Simulation summary

Within DFT-r2SCAN, trigonal Sn2Ge3Pb7 (space group P3m1, trigonal) is found to have a density of states within about 0.4 eV of the Fermi level of 0.292 states/eV per atom.